Computed values

Compound; Symmetry; Case; Functional; Remark; Result
monoclinic Zn3Mo2O9; P2_1/m; Cd-for-Mo substitution (site 2 of 2), substituted fraction x = 1/4; r2SCAN meta-GGA; -; "net spin magnetisation per cell 4 Bohr magnetons; largest atomic spin magnetic moment 0.866 Bohr magnetons"
hexagonal NbCu2; P6/mmm; (10-11) surface, slab thickness = 10.5 Å; PET-MAD-S 1.6 (machine-learned potential); -; surface energy per unit area 2.12 J m⁻²
Pt4Ni4Ga; -; (100) film, about 8 Å thick (on the ordered crystal's own axes); MS1; doubtful; magnetization M 0.42 μB/atom
rhombohedral Hf4Ti4C5; R3m; Cl-for-C substitution (site 3 of 3), substituted fraction x = 1/10; PET-MAD-S 1.6 (machine-learned potential); -; substitution energy E_sub 0.55 eV